Crystal, Case, Theory, Remark, Electron-impact TICS at 10 eV [Å²], Electron-impact TICS at 12 eV [Å²], Electron-impact TICS at 15 eV [Å²], Electron-impact TICS at 20 eV [Å²], Electron-impact TICS at 30 eV [Å²], Electron-impact TICS at 50 eV [Å²]
gaseous SnCl2(CO), name: carbonyldichlorotin, binary-encounter-Bethe (BEB) theory on Hartree-Fock orbitals with an ωB97M-V threshold, not checked against measurements, 0.0248, 0.431, 2.09, 5.05, 9.08, 12.2
gaseous SnH3(OiPr), name: trihydrido(isopropoxo)tin, binary-encounter-Bethe (BEB) theory on Hartree-Fock orbitals with an ωB97M-V threshold, not checked against measurements, 0.0559, 0.327, 1.62, 4.83, 9.62, 13.5
gaseous ZnHI, name: hydridoiodozinc, binary-encounter-Bethe (BEB) theory on Hartree-Fock orbitals with an ωB97M-V threshold, not checked against measurements, 0.150, 1.14, 2.87, 5.04, 7.35, 8.66
gaseous Si(SiMe3)Cl3, name: trichloro(trimethylsilyl)silane, binary-encounter-Bethe (BEB) theory on Hartree-Fock orbitals with an ωB97M-V threshold, not checked against measurements, 0.0438, 0.394, 2.29, 7.88, 15.7, 22.0
gaseous CHFCl, name: chlorofluoromethyl radical, binary-encounter-Bethe (BEB) theory on Hartree-Fock orbitals with an ωB97M-V threshold, not checked against measurements, 0.0579, 0.199, 0.599, 1.65, 3.52, 5.31
gaseous Sn(SiMe3)Cl3, name: trichloro(trimethylsilyl)tin, binary-encounter-Bethe (BEB) theory on Hartree-Fock orbitals with an ωB97M-V threshold, not checked against measurements, 0.0314, 0.387, 2.68, 8.42, 16.4, 22.7
gaseous Sb(SiH3)3, name: tris(silyl)antimony, binary-encounter-Bethe (BEB) theory on Hartree-Fock orbitals with an ωB97M-V threshold, not checked against measurements, 0.343, 1.63, 4.27, 8.91, 14.8, 18.0
gaseous tBuBr, name: tert-butyl bromide, binary-encounter-Bethe (BEB) theory on Hartree-Fock orbitals with an ωB97M-V threshold, not checked against measurements, 0.0462, 0.759, 2.22, 5.52, 10.3, 14.1
gaseous SiF2(NH2), name: amidodifluorosilicon, binary-encounter-Bethe (BEB) theory on Hartree-Fock orbitals with an ωB97M-V threshold, not checked against measurements, 0.111, 0.294, 0.695, 1.54, 3.61, 5.69
gaseous ReOF2, name: difluorooxorhenium, binary-encounter-Bethe (BEB) theory on Hartree-Fock orbitals with an ωB97M-V threshold, not checked against measurements; Hartree-Fock's electronic state may differ from DFT's, 0.0106, 0.160, 0.513, 1.44, 3.66, 5.88
gaseous EtC≡CEt, name: 3-hexyne, binary-encounter-Bethe (BEB) theory on Hartree-Fock orbitals with an ωB97M-V threshold, not checked against measurements, 0.242, 0.907, 2.08, 5.26, 10.0, 14.1
gaseous Sb(OH), name: hydroxoantimony, binary-encounter-Bethe (BEB) theory on Hartree-Fock orbitals with an ωB97M-V threshold, not checked against measurements, 0.492, 1.07, 1.99, 3.39, 5.16, 6.28
gaseous LaMeCl2, name: dichloro(methyl)lanthanum, binary-encounter-Bethe (BEB) theory on Hartree-Fock orbitals with an ωB97M-V threshold, not checked against measurements; Hartree-Fock's electronic state may differ from DFT's, 0.184, 0.601, 2.88, 6.59, 10.9, 14.4
gaseous Cu(OAc)2, name: bis(acetato)copper, binary-encounter-Bethe (BEB) theory on Hartree-Fock orbitals with an ωB97M-V threshold, not checked against measurements; its ionization threshold is unsure; Hartree-Fock's electronic state may differ from DFT's, 0.00561, 0.0750, 0.684, 3.16, 8.03, 13.0
gaseous ZnBrI, name: bromoiodozinc, binary-encounter-Bethe (BEB) theory on Hartree-Fock orbitals with an ωB97M-V threshold, not checked against measurements, 0.0154, 0.931, 3.21, 6.24, 9.51, 11.6
gaseous Ga(CH2Ph)Cl2, name: (benzyl)dichlorogallium, binary-encounter-Bethe (BEB) theory on Hartree-Fock orbitals with an ωB97M-V threshold, not checked against measurements, 0.304, 1.01, 3.28, 8.29, 15.6, 21.7